formula & symmetry & system & lab value & method & remark & result \\
\hline
CaSO4 & Fmm2 & gap: HSE06, wavelength: 589, thickness: 500 & CaSO4 (anhydrite, Cmcm): electronic permittivity 2.5 (polycrystal, at optical frequencies) & r2SCAN with independent particles and HSE06's gap & - & electronic permittivity by independent particles 2.64 \\
Sc2BiSe3I3 & Pmmn & - & - & r2SCAN+D4 & - & volume 33.7 Å³/atom \\
Fe2MnRaO6 & Cm & - & - & DFT (r2SCAN) & - & volume 14.6 Å³/atom \\
TiCrF5 & C2/c & - & - & DFT (r2SCAN) & - & formation energy -3.24 eV/atom \\
CsPd2F5 & Imma & - & - & a study of an altermagnet's splitting in HSE06 (with r2SCAN's k-mesh correction) & from a coarse k-mesh & mean altermagnetic splitting in HSE06 0.048 eV \\
RuLu2NaO6 & P2_1/c & - & - & DFT (r2SCAN) & - & largest altermagnetic splitting 0.13 eV; mean altermagnetic splitting 0.026 eV; lead of the best altermagnetic order over the best other 0.8 meV per magnetic atom \\
Al4Au2Lu3 & P-62m & - & - & DFT (r2SCAN) & - & formation energy -0.68 eV/atom \\
CoSr2O4 & C2/m & - & - & r2SCAN+U & - & calculated least direct gap 1.86 eV \\
CaGeB2O6 & C2/c & - & - & DFT (r2SCAN) & - & density 4.41 g/cm³; energy above competing phases 102 meV/atom; cohesive energy 6.04 eV/atom \\
Si2O(BO3)2 & C2 & - & - & DFT (r2SCAN) & - & density 2.27 g/cm³; energy above competing phases 33 meV/atom; cohesive energy 6.55 eV/atom \\
TeSe2 & C2/m & - & - & r2SCAN+rVV10 & - & calculated least direct gap 0.80 eV \\
Li2Ca5Ag & I4/mcm & - & - & DFT (PBE) & - & net magnetic moment 0.00 μB/atom \\
CuCsBr2 & Cmcm & - & - & r2SCAN+rVV10 & - & formation energy -1.19 eV/atom \\
RuCoBr6 & C2 & - & - & r2SCAN+U & the magnetic order is undecided & largest atomic moment 2.64 μB; magnetisation 0.05 T \\
MgS & P6_3mc & - & MgS (Fm-3m): formation enthalpy -346 kJ/mol (298.15 K) & DFT (r2SCAN) & - & formation energy -1.65 eV/atom \\
Na2Ni2O4I & P2/m & - & - & DFT (r2SCAN) & - & calculated least direct gap 0.12 eV \\
Hf2Ru6B & Fm-3m & - & - & DFT (r2SCAN) & - & formation energy -0.41 eV/atom \\
Be3Ni2Gd & P6/mmm & - & - & DFT (r2SCAN) & - & volume 12.4 Å³/atom \\
Ni3LiB & Pm-3m & - & - & DFT (r2SCAN) & - & shear modulus 69 GPa; Young's modulus 180 GPa \\
CoLiAsO4 & I-42d & - & - & hybrid DFT (HSE06) & - & net magnetic moment 0.00 μB/atom \\
TlNaCs2F6 & Fm-3m & - & - & r2SCAN+rVV10 & - & calculated band gap 4.41 eV \\
Li2SiO3 & C2/m & - & - & hybrid DFT (HSE06) & - & calculated least direct gap 9.20 eV \\
Eu2PBr & R-3m & - & - & r2SCAN+U & - & energy of the trivalent state above the divalent one 1.35 eV per ion; shrinkage in volume from the divalent to the trivalent state 14.6 % \\
Ti16Ge7C6 & P3m1 & - & - & DFT (r2SCAN) & - & volume 14.0 Å³/atom \\